First-principles data

Q: What does r2SCAN on r2SCAN+rVV10 geometries give for a slab model of the monoclinic ZrO2 (-111) surface (P21/c, free-standing, 6 cation layers) (2×1 in-plane supercell, bare slab, 2 Al replacing Zr plus 1 O vacancy in a 89 Å² cell, dopants in the topmost cation layer) (remark: the same calculation in r2SCAN+rVV10 missed its lab check)?
A: The Al segregation energy ΔE_seg (mid-film reference, negative when energetically preferred) is -0.882 eV per Al.